When a (1 0 0)-oriented tetragonal calcium manganese rhodium phosphide CaMnRhP₂ surface [I4̄m2, No. 119] (7.9 Å thick) is calculated with HSE06 hybrid DFT, the DOS near EF (about ±0.2 eV) is 0.266 states/eV per atom, the spin polarization near the Fermi level is 49.81 % and the highest spin magnetic moment among all atomic sites is 3.859 Bohr magnetons.
We ran r2SCAN meta-GGA on a (100) film of Ti2RuSi2 (about 9 Å thick (on the ordered crystal's own axes)) and found that its DOS near EF (about ±0.2 eV) is 0.642 states/eV per atom.